Ti5RuFe4 (space group P4/mmm) by SevenNet-0 (machine-learned potential) => incompressibility 179 GPa
cubic IrAg7 (space group Fm-3m), on the lattice of IrPd7 by SevenNet-l3i5 (machine-learned potential) => shear modulus (VRH average) 47.15 GPa, E_Hill 131.2 GPa, elastic tensor component C11 229.7 GPa, elastic tensor component C12 187.7 GPa, elastic tensor component C44 80.31 GPa, Poisson's ratio ν_H in the Hill approximation 0.392
orthorhombic Hf3Ti2In3 (space group Immm) by HSE06 => atomic volume 20.5 Å³/atom
monoclinic Sc2Fe2CoAl (space group C2/m) by r²SCAN => density of electronic states g(E) within roughly 0.2 eV on either side of the Fermi level 0.609 states/eV per atom, spin polarization near the Fermi level -5.53 %, highest spin moment of any atom 2.203 Bohr magnetons
infinite-layer LaNiO2 by OFR2 => total magnetic moment per atom 0.18 μB/atom
monoclinic ordered Ba0.5Sr0.5ZrAs2O8 (space group C2/m), +3.6% shear strain between [010] and [001] by PET-OMat-S (machine-learned potential) => E_strain 1.983 meV atom⁻¹, τ_shear 1.066 GPa
tetragonal CuVAl (space group I4mm) by MACE-MPA-0 (machine-learned potential) => incompressibility 149 GPa
orthorhombic In2BiS4 (space group Imma), +4.5% uniaxial strain along [010], other dimensions held by GGA-PBEsol => E_strain 10.70 meV atom⁻¹, stress along the uniaxial loading direction (positive for tension) 3.138 GPa
tetragonal Mg6OsS6O2 (space group I4/mmm) by HSE06 => atomic volume 16.8 Å³/atom
cubic Os3Al (space group Fm-3m) by GGA-PBEsol => D_calc 17.78 g cm⁻³, average nearest-neighbor distance 2.627 Å, lattice parameter along the a axis 6.067 Å, mean distance between the osmium site and the 8 closest atoms 2.627 Å
monoclinic ordered Ti5Ta0.5Nb0.5 (space group C2/m), +3.6% biaxial strain in the (001) plane by LDA => density of electronic states g(E) within roughly 0.4 eV on either side of the Fermi level 1.767 states/eV per atom
monoclinic ordered MgCu2Si0.5Ge0.5S3Se (space group Cm), at 20 GPa by GGA-PBEsol => atomic volume 15.3 Å³/atom
monoclinic Zr4HfCrN6 (space group C2/m) by vdW-DF-C09 (remark: doubtful: it includes the strain energy of another functional's geometry) => formation energy per atom -1.72 eV/atom
tetragonal MgAu5Ag2 (space group I4/mmm) by EAM (force field) (remark: without LO-TO splitting) => top zone-centre optical mode 316 1/cm
orthorhombic Fe5MnPt6 (space group Immm) by SevenNet-l3i5 (machine-learned potential) (remark: not the ground state) => lowest optical phonon frequency at Γ (imaginary shown as negative) -47.87 1/cm
monoclinic ScCrW4 (space group Cm), at 1.5 GPa by PET-OMAD-S (machine-learned potential) => atomic volume 15.4 Å³/atom
cubic Ca6Si2NF (space group Fm-3m) by GGA-PBEsol (remark: without LO-TO splitting) => top zone-centre optical mode 469 1/cm
trigonal In4Ga2Te3Se3 (space group P3m1) by rev-vdW-DF2 => formation energy per atom -0.39 eV/atom
MnFeB8 (space group P2/m) by GGA-PBEsol => total magnetic moment per atom 0.05 μB/atom
Au2InSn (space group Pm), Pm order with 0% unlike pairs by r²SCAN (remark: doubtful) => energy relative to the ordered R3m structure 12.48 meV atom⁻¹
trigonal SrPbMgH6 (space group P3m1), on the lattice of BaSrMgH6 by PET-MAD-S 1.6 (machine-learned potential) => elastic tensor component C44 9.82 GPa, Poisson's ratio ν_H in the Hill approximation 0.300, longitudinal wave speed c_L in a polycrystal 2.929 km/s, v_t (polycrystal) 1.565 km/s, elastic-constant Debye temperature T_D 220.5 K
monoclinic FeCoPtNi (space group P2/m) by WC => density of electronic states g(E) within roughly 0.2 eV on either side of the Fermi level 0.871 states/eV per atom, avg. Fermi velocity v_F 3.309 10⁵ m/s, spin polarization near the Fermi level -53.28 %, highest spin moment of any atom 2.880 Bohr magnetons
hexagonal Ni7PdIn4 (space group P-6m2) by r²SCAN => atomic volume 14.2 Å³/atom
VB4 (space group Immm) by HISS => density of electronic states g(E) within roughly 0.2 eV on either side of the Fermi level 0.241 states/eV per atom, shear modulus (VRH average) 258.3 GPa, E_Hill 595.9 GPa, Poisson's ratio ν_H in the Hill approximation 0.153, longitudinal wave speed c_L in a polycrystal 12.40 km/s, v_t (polycrystal) 7.937 km/s